{"formula": "reaction Ir(MeCp)(cod)* → Ir(cod)* + (MeCp)* on Ir(111) precovered with 7.4 O per nm²", "case": "1.61 nm² cell, cod: 1,5-cyclooctadiene", "xc": "RPBE//rev-vdW-DF2", "remark": "includes a transfer of charge that depends on the cell, and is probably overstated; DFT didn't follow the whole path; the reactant is unbound in this method, so this means little", "forward activation barrier from the adsorbed reactant [eV]": 1.81}
{"formula": "the reaction (CH3)3CNH2* → CH3C(CH2)(CH3)NH2* + H* on Mo(110) precovered with 2.3 (EtCp) per nm²", "case": "1.75 nm² cell", "xc": "r²SCAN+rVV10//rev-vdW-DF2", "remark": "the same calculation in rev-vdW-DF2 missed its lab check on clean surfaces' barriers", "forward activation barrier from the adsorbed reactant [eV]": 0.76}
{"formula": "reaction Rh(CH2CHCHCH2)(Cp)* → Rh(cyclo[CCHCHCHCH])(CH2CHCHCH2)* + H* on Rh(211) precovered with 7.9 O per nm²", "case": "1.78 nm² surface supercell", "xc": "rev-vdW-DF2", "remark": "this method missed its lab check on clean surfaces' barriers; the surface itself rearranges; the layer rearranges into a higher form than its reference, and a lower one may exist", "forward activation barrier from the adsorbed reactant [eV]": 0.99, "ETS relative to the gas-phase reactant [eV]": -0.95, "difference in gas-referenced transition-state energy between the covered and clean surfaces (covered − clean) [eV]": 2.39}
{"formula": "the reaction Ru(PF3)* → Ru* + PF3* on Ru(0001) precovered with 5.9 CO per nm²", "case": "1.02 nm² cell", "xc": "rev-vdW-DF2", "remark": "this method missed its lab check on clean surfaces' barriers; a bond is so stretched that an adsorbate may be little more than its pieces; a ligand is bound by another atom than usual", "forward activation barrier from the adsorbed reactant [eV]": 0.32}